Within DFT-PBEsol, Al$_{5}$P$_{2}$As$_{2}$Sb (Imm2, no. 44) (at a pressure of 2 GPa) is found to have a volume of 22 Å³ per atom.